DFT results

When a Te-for-Se substitution (Te_Se) in Sc₂CuSe in P2₁/m (1 in 8) is calculated with r²SCAN+SOC (remark: doubtful: it includes the strain energy of another functional's geometry), the substitution energy is 1.51 eV.
We ran HSE06+D3 on HfTeHI in R3m and found that its theoretical band gap is 2.03 eV.
When Zr substituting for Ta (site 3 of 4) in TaW in P-1 (1 in 16) is calculated with DFT-r2SCAN, the substitution energy is 0.84 eV.
We ran DFT-r2SCAN on a neutral La vacancy (V_La) in MgLa₂Ni₃Sb₄ in P-4m2 (30-atom cell) and found that its mean outward shift of the defect site's first shell of neighbours is -0.024 Å and its largest shift of a host atom is 0.229 Å.